First-principles data

- ZnSnN₂ (P3m1, #156): revPBE (remark: without LO-TO splitting) highest phonon wavenumber at q = 0 (without LO–TO splitting) 587 cm⁻¹
- Ga₃PAs₂ (P3m1, #156): GFN1-xTB (tight binding) (remark: without LO-TO splitting) highest phonon wavenumber at q = 0 (without LO–TO splitting) 312 cm⁻¹
- Sc2GaAlO6 (R3): MACE-MPA-0+D3(BJ) (machine-learned potential) (remark: without LO-TO splitting) highest phonon wavenumber at q = 0 (without LO–TO splitting) 677 cm⁻¹
- AlAsO₄ (I4̄, #82): PBEsol (remark: without LO-TO splitting) highest phonon wavenumber at q = 0 (without LO–TO splitting) 949 cm⁻¹
- ScTaFeCo (P4mm, #99): PET-OMat-S (machine-learned potential) (remark: without LO-TO splitting) highest phonon wavenumber at q = 0 (without LO–TO splitting) 262 cm⁻¹
- TiSeTe, 2D slab: PET-OMat-S (machine-learned potential) (remark: without LO-TO splitting) highest phonon wavenumber at q = 0 (without LO–TO splitting) 281 cm⁻¹
- SrAg₂ZrTe₄ (Cmm2, #35): SevenNet-l3i5 (machine-learned potential) (remark: without LO-TO splitting) highest phonon wavenumber at q = 0 (without LO–TO splitting) 220 cm⁻¹
- CoCu3 (R-3m): EAM (force field) (remark: without LO-TO splitting) highest phonon wavenumber at q = 0 (without LO–TO splitting) 290 cm⁻¹